Calculated properties

compound, space group, functional, adsorption energy of the undissociated H2 molecule with the r²SCAN meta-GGA [eV]
(001) Rh7PdZn6Te surface, No. 99, r²SCAN, -0.53
(001) RhSiTe surface, No. 61, r²SCAN, -0.22